Q: What does r2SCAN+U+rVV10 shifted to the HSE06 gap give for Cs$_{2}$AgFeBr$_{6}$ in Fm$\bar{3}$m?
A: The α$_{direct}$ at λ = 589 nm is 0.38 per μm and the maximum theoretical PV efficiency for a 0.5-micrometer-thick absorber (direct absorption only) is 14.0 %.

Task: estimate the r2SCAN+U shifted to the HSE06 gap result for Tl$_{2}$MnVF$_{6}$ in Fm$\bar{3}$m.
Answer: α$_{direct}$ at λ = 589 nm 0.00 per μm and maximum theoretical PV efficiency for a 0.5-micrometer-thick absorber (direct absorption only) 3.4 %

Q: What does r2SCAN+rVV10 shifted to the HSE06 gap give for Fr2AgInCl6 in Fm-3m?
A: The α$_{direct}$ at λ = 589 nm is 0.00 per μm and the maximum theoretical PV efficiency for a 0.5-micrometer-thick absorber (direct absorption only) is 4.8 %.

Q: What does r2SCAN shifted to the HSE06 gap give for CoSbTe in P2$_{1}$3?
A: The α$_{direct}$ at λ = 589 nm is 49 per μm and the maximum theoretical PV efficiency for a 0.5-micrometer-thick absorber (direct absorption only) is 26.5 %.